Computed values

Task: estimate the r2SCAN result for a neutral N interstitial in Ba2Zn4InGe3 (space group P-4m2) (30-atom cell).
Answer: density of states within about 0.4 eV of the Fermi level 0.292 states/eV per atom

Task: estimate the TASK result for neutral C at an interstitial site in TiCo2NiSi2 (space group P2_1/m) (24-atom cell).
Answer: density of states within about 0.4 eV of the Fermi level 0.522 states/eV per atom

Q: What does r2SCAN+D3(BJ)-ATM+SOC give for a neutral W vacancy (next to 3 C and 3 N) in TiWCN (space group P3) (36-atom cell) (remark: doubtful: the cells may differ in a second way, such as a distortion that only some of them made, so their differences needn't come from the stated change)?
A: The density of states within about 0.4 eV of the Fermi level is 0.374 states/eV per atom.

Task: estimate the rMS-RPBEl result for BaAg3Sn (space group I4mm).
Answer: density of states within about 0.4 eV of the Fermi level 0.415 states/eV per atom

Q: What does r2SCAN give for Nb incorporated on the Zr sublattice in CaY2ZrP4 (space group P2/m) (1 in 4)?
A: The density of states within about 0.4 eV of the Fermi level is 0.165 states/eV per atom.

Q: What does HSE06 give for In5S7 (space group C2/m)?
A: The density of states within about 0.4 eV of the Fermi level is 0.115 states/eV per atom.

Task: estimate the r2SCAN result for V2Pd9Bi (space group P4/mmm).
Answer: density of states within about 0.4 eV of the Fermi level 0.875 states/eV per atom, spin polarisation near the Fermi level 56.60 % and largest spin moment on one atom 1.624 μB

Task: estimate the TM result for W incorporated on the Co sublattice in Co3Si (space group P6_3/mmc) (1 in 18).
Answer: density of states within about 0.4 eV of the Fermi level 1.076 states/eV per atom

Q: What does vdW-DF2 give for a neutral S-on-Sn antisite defect (site 2 of 2) in Nb2Sn2S7Se (space group P3m1) (36-atom cell)?
A: The density of states within about 0.4 eV of the Fermi level is 0.358 states/eV per atom.

Task: estimate the r2SCAN result for the neutral Pd self-interstitial in UPdSb2 (space group P4/nmm) (32-atom cell).
Answer: density of states within about 0.4 eV of the Fermi level 0.705 states/eV per atom, spin polarisation near the Fermi level 0.19 %, net spin moment of the cell 0.630 μB and largest spin moment on one atom 2.502 μB

Task: estimate the LDA result for Lu incorporated on the vanadium sublattice in CsCl-type VRu (12.5% Lu).
Answer: density of states within about 0.4 eV of the Fermi level 1.349 states/eV per atom

Task: estimate the r2SCAN+D3(BJ)-ATM+SOC result for Nb2AlC MAX phase (space group P63/mmc).
Answer: density of states within about 0.4 eV of the Fermi level 0.346 states/eV per atom

Task: estimate the HSE06 result for Pd2Au (space group I4/mmm).
Answer: density of states within about 0.4 eV of the Fermi level 0.697 states/eV per atom

Task: estimate the r2SCAN result for Ca6InO8 (space group Fm-3m).
Answer: density of states within about 0.4 eV of the Fermi level 0.612 states/eV per atom

Q: What does HISS give for a neutral N vacancy (next to 1 Ti and 5 Zr) in Zr2TiNbN4 (space group P4mm) (32-atom cell)?
A: The density of states within about 0.4 eV of the Fermi level is 0.316 states/eV per atom.

Q: What does r2SCAN give for N incorporated on the S sublattice in ordered Hf2Se0.5S0.5 (space group P-6m2) (1 in 4)?
A: The density of states within about 0.4 eV of the Fermi level is 0.340 states/eV per atom.

Task: estimate the HSE12s result for O incorporated on the C sublattice (next to 4 Hf and 2 Nb) in Hf3NbC4 (space group Cmmm) (1 in 16).
Answer: density of states within about 0.4 eV of the Fermi level 0.193 states/eV per atom

Task: estimate the r2SCAN result for Zr incorporated on the Ti sublattice (6-fold site) in Ti3VTe6 (space group R-3) (1 in 12) (remark: doubtful: the cell isn't fully relaxed).
Answer: density of states within about 0.4 eV of the Fermi level 0.567 states/eV per atom, spin polarisation near the Fermi level 60.57 %, net spin moment of the cell 19.79 μB and largest spin moment on one atom 2.535 μB

Q: What does PBEsol give for a neutral missing Ni atom in Y2IrNi (space group Fm-3m) (32-atom cell)?
A: The density of states within about 0.4 eV of the Fermi level is 0.530 states/eV per atom.

Q: What does PBEsol give for MgRu2Ge2 (space group I4/mmm)?
A: The density of states within about 0.4 eV of the Fermi level is 0.378 states/eV per atom.

Q: What does PBEsol give for a neutral Zn vacancy (site 3 of 4) in HfZr2NbZn8 (space group Cm) (36-atom cell)?
A: The density of states within about 0.4 eV of the Fermi level is 0.934 states/eV per atom.

Task: estimate the r2SCAN result for delta-TiH2 (space group Fm-3m).
Answer: density of states within about 0.4 eV of the Fermi level 0.449 states/eV per atom

Task: estimate the r2SCAN+rVV10 result for Fe4Co4PtNi (space group P4mm).
Answer: density of states within about 0.4 eV of the Fermi level 0.467 states/eV per atom, spin polarisation near the Fermi level -45.31 % and largest spin moment on one atom 3.096 μB

Task: estimate the PBEsol result for a neutral S vacancy in HfZrCS (space group P-3m1) (32-atom cell).
Answer: density of states within about 0.4 eV of the Fermi level 0.255 states/eV per atom